Simulation summary

* interstitial O in amorphous In-Ga oxide (In:Ga = 2:1), at a site where it rests at charge 0 as a peroxide ion, with O bonded to Ga at 2.03 Å, In at 2.17 Å, In at 2.58 Å, and O bonded to Ga at 2.13 Å, In at 2.23 Å: HSE06 (relaxed in HSE06) (remark: a learned potential made the glass; not checked against measurements, and a related check on crystals missed; one site in one model) correlation energy U including structural relaxation -1.44 eV
* cubic GaAs, O$_{As}$, neutral charge state, spin S = 1/2, off-site relaxation of oxygen, concentration 1x10^20 cm^-3: r2SCAN + T-matrix and Boltzmann transport (remark: this method missed its lab check; leaves out scattering by the defect's spin or reorientation) average phonon-defect scattering rate at 0.5 THz 0.10 ns⁻¹, average phonon-defect scattering rate at 1 THz 2.6 ns⁻¹, average phonon-defect scattering rate at 1.5 THz 39 ns⁻¹, average phonon-defect scattering rate at 2 THz 63 ns⁻¹, average phonon-defect scattering rate at 3 THz 65 ns⁻¹, average phonon-defect scattering rate at 4 THz 14 ns⁻¹
* the gas-phase reaction SiMe3(NEt2) + NH3 → SiMe3(NH2) + HNEt2: PBE0-D3(BJ) (remark: not checked against measurements) molar enthalpy of reaction, Δ_rH_m, at 298 K -3.2 kJ/mol, reaction entropy at 298 K and 1 bar 32 J/(mol K)
* an isolated pair of neutral C and Se atoms, lowest electronic state found, head-on collision, by centre-of-mass energy: scalar-relativistic LDA (remark: not checked against measurements) distance of closest approach at 1000 eV 0.375 Å, distance of closest approach at 3000 eV 0.2295 Å
* *SiI$_{3}$ → *SiI$_{2}$ + *I over Cu(111): harmonic transition-state theory on RPBE//rev-vdW-DF2 (remark: the path may rise further; only an estimate, as no saddle converged; further bonds break past the saddle) log10 of the forward rate coefficient in s⁻¹ at 200 °C 12.2, log10 of the forward rate coefficient in s⁻¹ at 300 °C 12.2, log10 of the forward rate coefficient in s⁻¹ at 400 °C 12.2, log10(k$_{rev}$/s⁻¹) at 300 °C, per site at unit coverages 8.3
* the gas-phase dissociation CH2FO → HCHO + F, parent molecule: fluoromethoxy radical: CCSD(T)//ωB97X-D3(BJ) (remark: not checked against measurements) BDE at 0 K 1.74 eV
* low-density non-crystalline SiO$_{2}$, reaction Si-O + HF → Si-F + H-O of one molecule with one Si-O bond, at one 1.63 Å bond picked for a low product, with the attacked Si bonded to 4 O, and the leaving O to 2 Si at an angle of 160° to the bond, at the transition state: r2SCAN+rVV10 (remark: the glass is a bond-switching model) QTAIM charge of the attacked Si center 3.27 e, Bader charge of the leaving oxygen -1.56 e, Bader charge on the F atom of the molecule -0.79 e, Bader charge on the transferred H atom 0.68 e
* wurtzite-structure GaN with 33.3% of its cation sites occupied by La, (0001) film, +1% biaxial strain, one Ga$_{32}$La$_{16}$N$_{48}$ SQS: DFT-LDA (remark: the same calculation in r2SCAN+rVV10 missed its lab check) ε$_{∞}$,⊥ 7.54, ε$_{∞}$,∥ 7.44
* amorphous Al$_{2}$O$_{3}$ film surface carrying 7.2 fluorine atoms per nm², reaction Al* + 3 F* + Hacac(g) → Al vacancy + AlF2(acac)(g) + HF(g) at a top Al atom (originally bonded to 2 O and 2 F), 1.11 nm² supercell: rev-vdW-DF2//r2SCAN+rVV10 (remark: r2SCAN+rVV10 missed its lab check on which materials etch; one patch of a glass that a learned potential made; the surface is metastable, as it has a lower form) energy of the overall reaction per atom removed 1.72 eV
* monolayer α-In$_{2}$Se$_{3}$ (tetrahedral side down) atop monolayer α-In$_{2}$Se$_{3}$ (tetrahedral side up) in the AcBbA BcCaB arrangement, biaxial strain ε = +4%, site order: bottom to top, uppercase = anion: rev-vdW-DF2 (remark: not checked against measurements) ΔV (top vacuum − bottom vacuum) 19.2 mV, interlayer C-mode frequency (rigid-layer approximation) 13.4 cm^-1, layer-breathing mode (LBM) frequency for rigid layers 21.3 cm^-1, V$_{top}$ − V$_{bottom}$ (mean electrostatic potential at each layer's atoms) 18.0 mV
* gaseous InH2I⁺, doublet, cation of: dihydridoiodoindium: ωB97X-D3(BJ) harmonic vibrational frequency of mode 1 of 6 (ascending order) 129 cm^-1, harmonic vibrational frequency of mode 2 of 6 (ascending order) 281 cm^-1, harmonic vibrational frequency of mode 3 of 6 (ascending order) 593 cm^-1, harmonic vibrational frequency of mode 4 of 6 (ascending order) 609 cm^-1, harmonic vibrational frequency of mode 5 of 6 (ascending order) 2000 cm^-1, harmonic vibrational frequency of mode 6 of 6 (ascending order) 2045 cm^-1
* an isolated pair of neutral Mg and Cr atoms, lowest electronic state found, relative to the separate atoms: scalar-relativistic PBE0 (remark: not checked against measurements) pair potential V(r) at r = 0.45 Å 830.1 eV, pair potential V(r) at r = 0.5 Å 606.9 eV, pair potential V(r) at r = 0.6 Å 352.0 eV, pair potential V(r) at r = 0.7 Å 223.4 eV, pair potential V(r) at r = 0.8 Å 148.7 eV, pair potential V(r) at r = 0.9 Å 98.57 eV
* ZrSiO$_{4}$ (space group I4$_{1}$/amd), V$_{Zr}$, charge -3, spin 1/2, about Cs symmetry, nucleus: Si with 4 O at 1.60 to 1.69 Å, 1.69 Å from the atom with the most spin: r2SCAN on HSE06 geometries (remark: this charge is never the stable one; the state is in doubt) integrated spin magnetization in the atom's Voronoi volume -0.009 electrons
* ZrB$_{2}$ (space group P6/mmm), cleavage along the (0001) plane, AlB$_{2}$-type lattice, fracture surfaces ending in Zr and B respectively, their top layers 1.78 Å apart in the bulk: r2SCAN meta-GGA (remark: r2SCAN probably overstates the clean faces' magnetism) cleavage stress σ at an opening of 1.05 Å (unrelaxed) 43.4 GPa, cleavage stress σ at an opening of 1.4 Å (unrelaxed) 34.8 GPa, cleavage stress σ at an opening of 1.9 Å (unrelaxed) 20.8 GPa, cleavage stress σ at an opening of 2.6 Å (unrelaxed) 6.80 GPa, cleavage stress σ at an opening of 3.6 Å (unrelaxed) 1.53 GPa
* 4-layer stack of InSe in AbbA BccB CbbC BccB stacking, registry given bottom first, anions in caps: optB86b-vdW (remark: not checked against measurements) valence band edge E$_{v}$ relative to the vacuum above the top surface -5.631 eV, CBM vs. vacuum (top surface) -4.935 eV
* aqueous-phase ligand substitution step [Pt(H$_{2}$O)$_{4}$]²⁺ + C$_{3}$H$_{4}$N$_{2}$ ⇄ [Pt(C$_{3}$H$_{4}$N$_{2}$)(H$_{2}$O)$_{3}$]²⁺ + H$_{2}$O, ligand, in any protonation state: pyrazole: ωB97M-V/C-PCM//B3LYP-D4 with no outer waters (remark: the same calculation in ωB97M-V/SMD missed its lab check) log₁₀ K$_{bind}$ (25 °C) 15.1
* bare TiN(100) slab, MoOCl4 adsorbed on a full inhibitor layer of ethanol (bound by EtOH → C2H5O* + ½ H2; 6.7 per nm²), 1.78 nm² slab cell, gas phase at 10 Pa: transition-state theory on optB88-vdW//r2SCAN+rVV10 (remark: not checked against measurements; each molecule is taken to wait as the bound ion; the adsorbed precursor is ionized, so this holds only at about one per cell; with estimated vibrations) common logarithm of the fraction of sites occupied by the intact molecule at equilibrium at 400 °C, disregarding reactions -1.0
* clean Mo(110) surface, C atom (bonded to H and 2 C, and to Mo of the surface; one of 2 alike) of intact adsorbed Pt(MeCp)Me3, areal coverage of 0.89 per square nanometer: r2SCAN ΔSCF on r2SCAN+rVV10 geometries (remark: not checked against measurements; partly dissociated, with a bond stretched by over 18%) core-level C 1s binding-energy shift (relative to C bonded to H, 2 C and Pt in gaseous Pt(MeCp)Me3, 1.42, 1.43 and 2.33 Å from its heavy neighbours, after adding the adsorbate-free surface's work function) -1.81 eV, initial-state part of the C 1s shift (relative to C bonded to H, 2 C and Pt in gaseous Pt(MeCp)Me3, 1.42, 1.43 and 2.33 Å from its heavy neighbours, after adding the adsorbate-free surface's work function) 0.46 eV, final-state (screening) part of the C 1s shift (relative to C bonded to H, 2 C and Pt in gaseous Pt(MeCp)Me3, 1.42, 1.43 and 2.33 Å from its heavy neighbours, after adding the adsorbate-free surface's work function) -2.27 eV
* interstitial F at the coincidence interface of RuAl(110) with Si-terminated 3C-SiC(111), one solute per 1.64 nm² of interface, lattice-matched at 13:20 surface cells with a 16.1° twist, mismatch strain of 0.8% and -1.3% taken up by SiC: DFT (PBEsol) (remark: the same calculation in r2SCAN missed its lab check; an idealized interface, with no sites tried inside the SiC) change in Griffith work of interfacial separation per solute atom (Rice-Wang, negative if embrittling), solute on the RuAl fracture surface -1.44 eV
* V_Ir in a-Ir$_{45}$Ta$_{55}$, averaged over the different sites: RPBE on r2SCAN geometries (remark: not checked against measurements; a learned potential made the glass; only 2 sites gave a value; sites were chosen for an easy hop of the host's atom) vacancy migration energy by exchange with an adjacent Ir atom 0.98 eV
* S⁻ + ReS dissociation channel of isolated ReS$_{2}$⁻: ωB97M-V//ωB97X-D3(BJ) (remark: not checked against measurements; a ground state's spin is unsure) energy of dissociation at 0 K 5.66 eV
* O_i in a stack of amorphous SiO$_{2}$ between W(110) electrodes at 1.8 excess O per square nanometre, located in the electrode at a distance of 3.6 Å from interface #1, areal concentration 8.8×10¹³ cm⁻²: r2SCAN meta-GGA (remark: one site in one model; not checked against measurements) E$_{f}$ at the electrode's E$_{F}$ (O$_{2}$ molecule reference) 0.41 eV
* gaseous NbF2⁺, triplet, cation of: niobium difluoride: PBE0-D3(BJ)//ωB97X-D3(BJ) (remark: the singlet is spin-contaminated, so the true gap is probably about twice this) relative electronic energy of the singlet (triplet = 0) 0.28 eV
* amorphous phase of In-Ga-Zn-O with 4:1:1 cation stoichiometry, O atom (of a hydroxyl; neighbours Zn at 2.08 Å (which has 4 O), In at 2.17 Å (5 O), In at 2.31 Å (5 O); H at 1.009 Å; 1.01 Å from the defect) at interstitial H (charge +1; as a hydroxyl; nearest metals Zn at 2.4 Å, In at 2.5 Å, In at 2.6 Å, In at 2.7 Å and In at 2.7 Å): r2SCAN ΔSCF (remark: a learned potential made the glass; without the cell's charged background, about 0.2 eV higher per unit of positive charge) O 1s core-level binding energy shift relative to the O average in the defect-free film 1.20 eV
* low-density a-InGaZnO$_{4}$ (ρ = 5.53 g/cm³), O atom (bonded to 2 In and 1 Zn at 1.97 to 2.07 Å), undefected host, quenched structure no. 6: r2SCAN with semicore states (remark: such values missed their lab check; a learned potential made the glass) ¹⁷O quadrupolar coupling constant C_Q 4.79 MHz
* a-In-Ga-Zn-O (In:Ga:Zn = 3:1:1) containing an H_i defect, 168-atom supercell, sample 3: r2SCAN + transition-state theory (remark: a learned potential made the glass; not checked against measurements) H/D isotope effect on diffusivity (D$_{H}$/D$_{D}$) at 100 °C 1.8, H/D isotope effect on diffusivity (D$_{H}$/D$_{D}$) at 200 °C 1.6, H/D isotope effect on diffusivity (D$_{H}$/D$_{D}$) at 300 °C 1.4, H/D isotope effect on diffusivity (D$_{H}$/D$_{D}$) at 400 °C 1.3
* bare Ru(0001), HfCl4 adsorbed on a full inhibitor layer of diethyl disulfide (bound by Et2S2 → 2 C2H5S*; 2.5 per nm²), less one molecule per cell,, 1.57 nm² cell, gas at 10 Pa: transition-state theory on optB88-vdW//r2SCAN+rVV10 (remark: not checked against measurements; with estimated vibrations) common logarithm of the fraction of sites occupied by the intact molecule at equilibrium at 250 °C, disregarding reactions 0.0
* Al$_{3}$Nb (space group I4/mmm), F$_{i}$, tetragonal D0_22-ordered, space group I4/mmm (No. 139): r2SCAN meta-GGA (remark: not checked against measurements) formation energy relative to the most stable F site in the extreme Al-rich limit, where a native defect has zero formation energy 2.47 eV, formation energy relative to the most stable F site in the extreme Nb-rich limit, where a native defect has zero formation energy 0.00 eV, E$_{f}$ − E$_{f}$,min for F sites at mid-range chemical potentials 0.83 eV
* amorphous phase of In-Ga-Zn-O with 2:2:1 cation stoichiometry, O atom (bonded to 2 Ga and 1 Zn; 2.74 Å from the defect) at interstitial H (charge -1; as H on metal; nearest metals Zn at 1.6 Å, In at 1.9 Å, In at 3.0 Å, Zn at 3.3 Å and Zn at 3.3 Å): r2SCAN meta-GGA (remark: not checked against measurements; a learned potential made the glass; usually not the lowest form at this charge; includes a lasting rearrangement of the glass; without the cell's charged background, about 0.2 eV higher per unit of positive charge; with the core hole its sign may differ) initial-state O 1s binding energy relative to the average for oxygen in the defect-free film -0.15 eV, initial-state O 1s core-level binding energy shift relative to the same atom in the defect-free structure -0.02 eV
* Mo5Si3 (space group I4/mcm), C on Si's site, the 4a Si site: DFT (PBEsol) (remark: not checked against measurements) formation energy relative to the most stable C site in the extreme Mo-rich limit, where a native defect has zero formation energy 0.13 eV, formation energy relative to the most stable C site in the extreme Si-rich limit, where a native defect has zero formation energy 1.01 eV, E$_{f}$ − E$_{f}$,min for C sites at mid-range chemical potentials 0.16 eV
* monoclinic HfO$_{2}$ (space group P2$_{1}$/c), N$_{i}$, total spin moment of 1 μB in the 0 charge state and 0 μB in the -1 charge state: HSE06 + one-dimensional multiphonon theory (remark: such values missed their lab check badly, and real capture can be far faster) electron trapping cross-section at 300 K, direct multiphonon mechanism, trap charge 0 before capture 4.2e-19 cm², electron trapping cross-section at 150 K, direct multiphonon mechanism, trap charge 0 before capture 6.5e-20 cm², electron trapping cross-section at 450 K, direct multiphonon mechanism, trap charge 0 before capture 2.2e-18 cm², electron trapping coefficient at 300 K via direct multiphonon emission, trap charge state 0 prior to capture 3.9e-12 cm³/s, local Arrhenius activation energy of the electron-capture cross-section σ$_{n}$ at about 300 K, trap charge 0 before capture 0.10 eV
* loss of CO⁺ from gaseous Mo(CO)4(PF3)⁺ to leave neutral Mo(CO)3(PF3): ωB97M-V//ωB97X-D3(BJ) (remark: not checked against measurements; far from the other functionals) energy of dissociation at 0 K 7.81 eV